DFT results

At the DFT-r2SCAN level, interstitial H in amorphous Sn-Zn-O with an Sn/Zn atomic ratio of 1/1 (OH species in charge state -1, O–Zn bond length 2.15 Å, O–Sn bond length 2.19 Å, nonbonded H···O 1.74 Å to the next O) (remark: a learned potential made the glass; this method's wavenumbers just missed their lab check) shows a harmonic O–H stretch wavenumber of 3391 cm-1, an oxygen–hydrogen bond length of 0.981 Å and a QB(H) of 0.60 e.